We ran harmonic transition-state theory on rev-vdW-DF2 on the reaction Ru(CH3CH)Cp(CO)2* → RuCp(CO)2* + CH3CH* on Ru(10-15) (remark: this method missed its lab check on barriers; an adsorbate's ring lies on the surface, and has nearly left its metal) and found that its log10 of the reverse rate constant in s⁻¹ at 300 °C, per site at unit coverages is -0.5.
When the reaction Cu(hfac)2* + H* → Cu(hfac)* + Hhfac* on Al/Cu-terminated θ-CuAl2(101) (Hhfac: hexafluoroacetylacetone (enol), hfac: hexafluoroacetylacetonate) is calculated with harmonic transition-state theory on optB88-vdW//rev-vdW-DF2 (remark: the same calculation in rev-vdW-DF2 missed its lab check on barriers; the barrier may be far too high, as the path may not begin at the reactant's lowest pose; only an estimate, as no saddle converged), the log10 of the reverse rate constant in s⁻¹ at 300 °C, per site at unit coverages is -3.1.
When SiH2Cl2(a) → SiHCl2(a) + H(a) on Si-terminated NiSi2(111) predosed to a coverage of 15.6 Ni atoms/nm² (surface cell area 1.15 nm²) is calculated with harmonic transition-state theory on RPBE//rev-vdW-DF2, the log10 of the reverse rate constant in s⁻¹ at 300 °C, per site at unit coverages is 13.1 and the log10 of the reaction probability per incident gas molecule at 300 °C is 0.0.
We ran harmonic transition-state theory on RPBE//rev-vdW-DF2 on the reaction N2H4* → 2 NH2* on Ir(111) precovered with 1.9 (Cp) per nm² (1.61 nm² cell) (remark: the layer rearranges into a lower form than its reference; the layer has a lower arrangement that the search missed) and found that its log10 of the reverse rate constant in s⁻¹ at 300 °C, per site at unit coverages is 1.6.
We ran harmonic transition-state theory on rev-vdW-DF2 on the reaction H2O* + O* → 2 OH* on Al/Co-terminated CoAl(110) precovered with 6.6 AlCl per nm² (surface cell area 0.91 nm²) (remark: this method missed its lab check on clean surfaces' barriers) and found that its log10 of the reverse rate constant in s⁻¹ at 300 °C, per site at unit coverages is 8.8.
We ran harmonic transition-state theory on RPBE//rev-vdW-DF2 on the reaction Ir(Me-amd)(CO)* → Ir(Me-amd)* + CO* on Si-terminated IrSi(011) (axes b < a < c) precovered with 15.3 Si per nm² (1.57 nm² cell, Me-amd: N,N'-dimethylacetamidinate) (remark: the surface itself rearranges; the layer rearranges into a higher form than its reference, and a lower one may exist; the layer is metastable) and found that its log10 of the reverse rate constant in s⁻¹ at 300 °C, per site at unit coverages is 8.1.
When the reaction Al(C2H5)2(Cp)* → Al(C2H5)2* + (Cp)* on Al-terminated Ni2Al3(10-11) is calculated with harmonic transition-state theory on optB88-vdW//rev-vdW-DF2 (remark: the same calculation in rev-vdW-DF2 missed its lab check on barriers; the barrier may be too low, as DFT didn't follow the whole path), the log10 of the reverse rate constant in s⁻¹ at 300 °C, per site at unit coverages is 5.0 and the log10 of the reaction probability per incident gas molecule at 300 °C is 0.0.